{"compound": "hexagonal RbKSc₂S₄", "space_group": "P6̄m2, No. 187", "method": "DFT-r2SCAN", "electron band mass [m_0]": 0.72}
{"compound": "tetragonal Ta₅Nb₃", "space_group": "P4/mmm, No. 123", "system": "(001) in-plane biaxial strain of +0.75%", "method": "DFT-PBEsol", "remark": "doubtful", "strain energy Es [meV atom⁻¹]": 1.216}
{"compound": "monoclinic F", "space_group": "C2/m, No. 12", "method": "r2SCAN+D3(BJ)", "remark": "doubtful", "unit-cell edge length a [Å]": 5.278, "unit cell dimension b [Å]": 3.101, "cell length c [Å]": 3.920, "mean NN distance [Å]": 1.399}
{"compound": "SrCd2As2", "space_group": "P-3m1", "system": "+0.8% uniaxial strain along [0001]", "method": "DFT (LDA)", "calculated VBM–CBM gap [eV]": 0.00}